Calculated properties

Within rev-vdW-DF2, ordered Ta0.5Nb0.5O2 (Pmmm, orthorhombic) is found to have a calculated energy gap of 0.00 eV.
Within DFT (PBE), TiIr2Al (P4/mmm, tetragonal) is found to have a bulk modulus of 229 GPa.